## BaAu2 intermetallic in P6/mmm, neutral Au vacancy defect, in the barium-rich limit, using a cell of 36 atoms
GGA-PBEsol results
ΔE_f: -0.13 eV

## indium aluminum phosphide (InAlP2) in P-4m2, neutral P-on-Al antisite defect, 32-atom supercell, elemental reference states
GGA-PBE results
ΔE_f: 3.00 eV

## Ge2SSe, neutral Ge-on-S antisite defect in a sheet, 36-atom supercell, elemental reference states
LDA results
remark: doubtful: it includes the strain energy of another functional's geometry
ΔE_f: 2.61 eV

## tantalum titanium silicide (TaTi3Si4) in Pmmm, neutral Si vacancy defect (site 2 of 2), 32-atom supercell, elemental reference states
GGA-PBEsol results
ΔE_f: 2.28 eV

## GeSi2N4 in Pm, neutral N vacancy (site 1 of 8), 28-atom cell, from the pure elements
PET-OMat-S+D3(BJ) (machine-learned potential) results
ΔE_f: 3.94 eV

## barium titanium tin oxide (Ba2TiSnO6) in Fm-3m, neutral Sn-on-Ti antisite defect, 40-atom supercell, elemental reference states
LDA results
ΔE_f: 4.96 eV

## α-Ga4GeO8, neutral O vacancy defect (next to 2 Ga and 1 Ge), 26-atom supercell, elemental reference states
MACE-MPA-0+D3(BJ) (machine-learned potential) results
ΔE_f: 4.74 eV

## monoclinic gallium monotelluride in C2/m, neutral Ga vacancy defect (site 1 of 3), in the gallium-rich limit, using a cell of 36 atoms
PBE+D3 results
remark: doubtful: it includes the strain energy of another functional's geometry
ΔE_f: 1.67 eV

## Sb2As2Se3Te3 in Cm, neutral Te vacancy defect (site 1 of 3), 30-atom supercell, elemental reference states
PBE+D3(BJ) results
ΔE_f: 1.83 eV

## GeSi5N8 in Pm, neutral N vacancy (site 8 of 8), 28-atom cell, from the pure elements
GGA-PBEsol results
remark: doubtful
ΔE_f: 5.64 eV

## SnGe5Si2 in P3m1, neutral Sn vacancy, 32-atom cell, from the pure elements
GGA-PBE results
ΔE_f: 1.56 eV

## zinc tin nitride (ZnSnN2) in R3m, neutral Sn-on-Zn antisite defect, 28-atom supercell, elemental reference states
GGA-PBEsol results
ΔE_f: 0.70 eV

## Hg6Se5Te in P3m1, neutral Hg vacancy defect (site 5 of 6), 36-atom supercell, elemental reference states
r2SCAN+D3(BJ)-ATM results
remark: doubtful: it includes the strain energy of another functional's geometry
ΔE_f: 2.28 eV

## Ga4SeS3 in P3m1, neutral S-on-Se antisite defect, 32-atom supercell, elemental reference states
PET-OMAD-S (machine-learned potential) results
remark: doubtful: it includes the strain energy of another functional's geometry
ΔE_f: -0.27 eV

## CsKHCl in P4mm, neutral H vacancy, 32-atom cell, from the pure elements
PET-OMat-S (machine-learned potential) results
ΔE_f: 0.60 eV

## TiPt3SSe7 in P3m1, neutral Se vacancy defect (site 5 of 7), 36-atom supercell, elemental reference states
MACE-MPA-0 (machine-learned potential) results
remark: doubtful: it includes the strain energy of another functional's geometry
ΔE_f: 1.44 eV

## TaWS2Se2 in P-6m2, neutral Ta vacancy defect, 24-atom supercell, elemental reference states
LDA results
remark: doubtful: it includes the strain energy of another functional's geometry
ΔE_f: 3.84 eV

## zirconium titanium selenide (ZrTiSe4) in P2/m, neutral Se interstitial, 24-atom supercell, elemental reference states
MACE-MPA-0 (machine-learned potential) results
remark: doubtful: it includes the strain energy of another functional's geometry
ΔE_f: 2.17 eV

## Sb2SSeI2 in P21/m, neutral Se vacancy, 24-atom cell, from the pure elements
PBE+D3(BJ) results
ΔE_f: 1.45 eV

## lanthanum antimonide (La5Sb3) in P6_3/mcm, neutral La interstitial, in the lanthanum-rich limit, using a cell of 32 atoms
PET-OMat-S (machine-learned potential) results
ΔE_f: 1.19 eV

## molybdenum ruthenium phosphide (MoRuP) in P31m, neutral P vacancy defect (9-fold site), 27-atom supercell, elemental reference states
GGA-PBE results
ΔE_f: 3.65 eV

## Ga3P2As in Cm, neutral interstitial Li atom, 36-atom supercell, elemental reference states
PBE+D3(BJ) results
remark: doubtful: it includes the strain energy of another functional's geometry
ΔE_f: 0.38 eV

## caesium lead bromide (CsPbBr3) in I4/mcm, neutral Br vacancy defect (6-fold site), 30-atom supercell, elemental reference states
GGA-PBE results
remark: doubtful: it includes the strain energy of another functional's geometry
ΔE_f: 3.34 eV

## PtSSe, neutral S-on-Se antisite defect in a sheet, 36-atom supercell, elemental reference states
GGA-PBE results
remark: doubtful: it includes the strain energy of another functional's geometry
ΔE_f: -0.20 eV